Calculated properties

Calculations on RbTl3Cl4 [Cmmm] with r2SCAN + SOC yield a SOC-induced valence-band spin splitting of 0.00 meV, a coefficient α of the SOC-induced valence-band spin splitting of 0.00 eV Å, a CB spin splitting of 0.00 meV and a CB spin-splitting coefficient α of 0.00 eV Å.

With DFT (r2SCAN), we obtain for Pd2Au6Bi [C2/m, no. 12] a Pd-site V_zz of -3.81 ×10²¹ V/m², a η_Q(Pd) of 0.20, a size of the Pd NMR quadrupolar coupling C_Q of 60.8 MHz, a Pd NQR frequency ν_NQR (highest line) of 18.1 MHz, a Bi-site V_zz of 35.3 ×10²¹ V/m² and a η_Q(Bi) of 0.31.

With DFT (r2SCAN), we obtain for LaRuGe3 [I4mm] a bare conduction-electron plasma energy E_p of 3.96 eV, a lowest principal unscreened plasma frequency of 3.46 eV, a lowest plasmon energy ħω_pl of 15.55 eV, a localised surface plasmon Q factor (−ε_1/ε_2) for 633 nm light of 0.02, a fraction of incident sunlight absorbed by an opaque specimen of 45 % and a fraction of daylight transmitted by a 10-nm-thick film of 22 %.

With hybrid DFT (HSE06), we obtain for Ba3Ce2NpN6 [C2/m] a calculated band gap of 0.00 eV.

Calculations on GdAgZnP2 [P3m1, no. 156] with DFT (r2SCAN) yield a hole effective mass m_h* in the (001) plane of 0.27 m_0 and a hole effective mass along the c axis of 0.68 m_0.

With DFT (r2SCAN), we obtain for the 99Ru Mössbauer spectrum of Sc3Ru2Sn [P4/mmm, no. 123] a Ru isomer shift relative to Ru metal of -0.15 mm/s, a Ru Mössbauer quadrupole coupling constant e²qQ of 0.27 mm/s, a Ru-site V_zz of 3.48 ×10²¹ V/m² and a η_Q(Ru) of 0.00.

Calculations on Tl2PbHfSe4 [C2/c] with r2SCAN + SOC yield a SOC-induced valence-band spin splitting of 0.00 meV, a coefficient α of the SOC-induced valence-band spin splitting of 0.00 eV Å, a CB spin splitting of 0.00 meV and a CB spin-splitting coefficient α of 0.00 eV Å.

With DFT (r2SCAN), we obtain for YFe2Al2C [P4/mmm, no. 123] a real part of the dielectric function at 633 nm of 0.47 and an imaginary dielectric function ε_2(633 nm) of 14.